crystal & symmetry & case & theory & remark & result \\
\hline
OsPt$_2$Ni & P4/mmm, #123 & - & PET-OMat-S (machine-learned potential) & - & wavenumber of the lowest-lying optical phonon at the Brillouin zone centre (negative if imaginary) 95.15 cm^-1 \\
LiH$_2$OCl & Cmcm, #63 & (100) in-plane biaxial strain of -0.75% & PBE & - & wavenumber of the lowest-lying optical phonon at the Brillouin zone centre (negative if imaginary) 92.09 cm^-1 \\
Pt3CoGe2Si2 & Pm & - & PET-OMat-S (machine-learned potential) & - & wavenumber of the lowest-lying optical phonon at the Brillouin zone centre (negative if imaginary) 55.01 cm^-1 \\
AlB2-type magnesium diboride & - & +4.5% strain along [1$\bar{1}$00], no Poisson relaxation & PBE & - & wavenumber of the lowest-lying optical phonon at the Brillouin zone centre (negative if imaginary) 305.7 cm^-1 \\
Pb$_2$InVO$_6$ & P4/mmm, #123 & - & PET-MAD-S 1.6 (machine-learned potential) & - & wavenumber of the lowest-lying optical phonon at the Brillouin zone centre (negative if imaginary) -468.1 cm^-1 \\
Zn$_2$SSe & P3m1, #156 & external pressure of 3 GPa & r²SCAN+D3(BJ) & - & wavenumber of the lowest-lying optical phonon at the Brillouin zone centre (negative if imaginary) 44.44 cm^-1 \\
KNaI$_2$ & R$\bar{3}$m, #166 & - & PET-MAD-S 1.6 (machine-learned potential) & - & wavenumber of the lowest-lying optical phonon at the Brillouin zone centre (negative if imaginary) 53.98 cm^-1 \\
lithium metagermanate & Cmc2$_1$, #36 & - & rigid-ion Morse (force field) & - & wavenumber of the lowest-lying optical phonon at the Brillouin zone centre (negative if imaginary) 130.1 cm^-1 \\
V$_2$CrN$_3$ & Immm, #71 & - & SevenNet-l3i5 (machine-learned potential) & - & wavenumber of the lowest-lying optical phonon at the Brillouin zone centre (negative if imaginary) -134.4 cm^-1 \\
InScO$_3$ & P6$_3$/mmc, #194 & at the lattice parameters of InGaO$_3$ & PBEsol & - & wavenumber of the lowest-lying optical phonon at the Brillouin zone centre (negative if imaginary) 68.05 cm^-1; ε$_∞$ (isotropic average) 4.524; directionally averaged long-wavelength refractive index 2.127; n$_e$ − n$_o$ -0.012 \\
Na$_4$SiCS$_6$ & C2, #5 & - & PET-OMat-S+D3(BJ) (machine-learned potential) & - & wavenumber of the lowest-lying optical phonon at the Brillouin zone centre (negative if imaginary) -35.77 cm^-1 \\
Al$_4$Te$_2$SeS & P3m1, #156 & (0001)-plane biaxial strain: +3%, cell clamped out of plane & PBE+D3(BJ) & - & wavenumber of the lowest-lying optical phonon at the Brillouin zone centre (negative if imaginary) 18.31 cm^-1 \\
cubic potassium tantalate & - & (001) in-plane biaxial strain of -2% & PBEsol & doubtful & wavenumber of the lowest-lying optical phonon at the Brillouin zone centre (negative if imaginary) -143.1 cm^-1 \\
Ag2PtZn & P4/mmm & - & SevenNet-l3i5 (machine-learned potential) & doubtful: it relaxed to a cell whose proportions differ from the given one's by over 8% & wavenumber of the lowest-lying optical phonon at the Brillouin zone centre (negative if imaginary) 93.22 cm^-1 \\
CsGeClI$_2$ & Pmmm, #47 & - & PET-OMAD-S (machine-learned potential) & - & wavenumber of the lowest-lying optical phonon at the Brillouin zone centre (negative if imaginary) -150.8 cm^-1 \\
Co$_2$GaSn & P4/mmm, #123 & - & SevenNet-l3i5 (machine-learned potential) & doubtful: it relaxed to a cell whose proportions differ from the given one's by over 8% & wavenumber of the lowest-lying optical phonon at the Brillouin zone centre (negative if imaginary) 74.47 cm^-1 \\
GeHfO$_3$ & Pm$\bar{3}$m, #221 & at the lattice parameters of GeTiO$_3$ & PBE & - & wavenumber of the lowest-lying optical phonon at the Brillouin zone centre (negative if imaginary) -263.6 cm^-1 \\
GeSi$_3$ & P3m1, #156 & - & PBE & - & wavenumber of the lowest-lying optical phonon at the Brillouin zone centre (negative if imaginary) 88.63 cm^-1 \\
Cd$_2$STe & P$\bar{4}$m2, #115 & - & PBE & - & wavenumber of the lowest-lying optical phonon at the Brillouin zone centre (negative if imaginary) 43.16 cm^-1 \\
SC16 copper(I) bromide & - & external pressure of 6 GPa & PBEsol & - & wavenumber of the lowest-lying optical phonon at the Brillouin zone centre (negative if imaginary) 41.45 cm^-1 \\
SrIn$_2$TiO$_6$ & R32, #155 & - & BLYP & - & wavenumber of the lowest-lying optical phonon at the Brillouin zone centre (negative if imaginary) -293.5 cm^-1 \\
ZrTe2 & P-3m1 & +0.75% biaxial strain in the (0001) plane & PBE+D3(BJ) & - & wavenumber of the lowest-lying optical phonon at the Brillouin zone centre (negative if imaginary) 100.8 cm^-1 \\
GaAlNAs & P3m1, #156 & - & revPBE & - & wavenumber of the lowest-lying optical phonon at the Brillouin zone centre (negative if imaginary) 81.61 cm^-1 \\
Ba$_3$NBi & Pm$\bar{3}$m, #221 & - & PET-OMAD-S (machine-learned potential) & - & wavenumber of the lowest-lying optical phonon at the Brillouin zone centre (negative if imaginary) -110.6 cm^-1 \\